First-principles data

Q: What does G0W0@r²SCAN + r²SCAN relaxation energies give for Cu on Be's site in wurtzite BeO in P63mc (remark: less sure for a partly filled d or f shell; a charge may not be stable; an unsure finite-size correction; the host's gap may be too narrow; not converged with the cell's size; not checked against measurements)?
A: The transition level (-1/-3) above Ev is 10.44 eV.

Q: What does r²SCAN+rVV10 give for the reaction Si-CH3 + H2O → Si-OH + CH4 of one molecule with one Si-CH3 bond in porous methylated silica glass (SiCOH) containing two CH3 groups per three Si (modeled by Si₂₇C₁₈O₄₅H₅₄) (at one 1.84 Å bond picked for a low transition state, with the attacked Si bonded to 3 O and 1 C, and the leaving C to 3 H and 1 Si at angles of 110°, 111° and 111° to the bond) (remark: barely checked against measurements; the glass is a bond-switching model; probably about 0.2 eV too low, to judge by coupled cluster on molecules)?
A: The ΔE‡ relative to the molecule's lowest minimum beside the bond is 1.94 eV.